Calculated properties

Formula	Space group	Case	Method	Result
Ga$_{5}$In$_{2}$P$_{7}$	R3m	(0001) biaxial strain, ε = +1.5%	GFN1-xTB (tight binding)	strain-induced change in total energy 4.444 meV atom⁻¹; mean in-plane normal stress in the tension-positive convention 2.015 GPa
CdBeNCl	P3m1	under an applied pressure of 10 GPa	PET-OMAD-S (machine-learned potential)	atomic volume 15 Å3/atom